DFT (r2SCAN) predicts that intermetallic Ag$_2$ZnAl (space group P4/mmm) has a lightness (L*) of 85, an a* of 0.00, a b* coordinate in CIELAB colour space of -1 and a C*$_{ab}$ of 1.
r2SCAN+rVV10 gives NpSbTe$_4$ (space group C2/m) a DOS at the Fermi level of 0.41 per eV per atom.
r2SCAN+rVV10 predicts that RbK2AlSb2 (space group Ibam, No. 72) has an electric field gradient V$_{zz}$ at Sb of -16.1 ×10²¹ V/m², a η$_Q$(Sb) of 0.38, a magnitude of C$_Q$(Sb) of 212 MHz and a highest Sb NQR frequency of 61.8 MHz.
DFT (r2SCAN) gives Ti4CSb2 (space group I4/mmm) an enthalpy of formation of -0.7 eV/atom.
DFT (r2SCAN) predicts that Ag3Zr2F14 (space group P-1) has a mean Ag Bader volume of 15.3 Å³, a mean Zr Bader volume of 9.6 Å³ and a mean F Bader volume of 15.2 Å³.
r2SCAN+rVV10 shifted to the HSE06 gap gives CeNa$_2$S$_6$Sb$_2$ (space group C2/m) a calculated absorption threshold measured from the band-gap energy of 0.27 eV, a direct-transition absorption onset at α = 10 × 10⁴ cm⁻¹ of 1.91 eV, a direct optical absorption coefficient α at λ = 589 nm of 17 per μm and a theoretical maximum power conversion efficiency of a 0.5 μm thick solar cell from direct absorption of 23.4 %.
DFT (r2SCAN) gives intermetallic Ca$_4$Ag$_3$Ga (space group P4/mmm) an ε$_1$ at 633 nm of -8.8 and an ε$_2$ at 633 nm of 7.4.
DFT (r2SCAN) gives BaF$_6$Ge (space group R$\bar{3}$m) an average Bader charge of Ba of 1.81 e, an average Bader charge of Ge of 2.79 e and an average Bader charge of F of -0.77 e.
DFT (r2SCAN) gives intermetallic ThHg$_3$ (space group P6$_3$/mmc) an imaginary dielectric function ε$_2$ (interband only) at 3 eV of 11 and an imaginary dielectric function ε$_2$ (interband only) at 5 eV of 8.1.
hybrid DFT (HSE06) gives Ba3Sc2TeO9 (space group P63mc) a calculated energy band gap of 5.0 eV.
r2SCAN+rVV10 gives Br$_2$Hg$_2$S$_2$Sn (space group P2$_1$/c) an E_above_hull of 8 meV/atom, an E$_{coh}$ per atom of 2.51 eV/atom, a density of 6.34 g/cm^3 and a SOC-corrected formation energy of -0.496 eV/atom.
DFT (r2SCAN) gives the 193Ir Mössbauer spectrum of GdIrSi3 (space group I4mm) a chemical isomer shift of Ir relative to iridium metal of 0.78 mm/s.